r2SCAN run on wurtzite AlN (P63mc), defect pair of scandium on the aluminum site and a nitrogen self-interstitial, charge -3, atom: Al with 5 N at 1.92 to 2.04 Å, 1.9 Å from the defect finished: Bader charge of Al (ground state) = 2.41 e, change in the Bader charge of Al (from the perfect crystal) = 0.01 e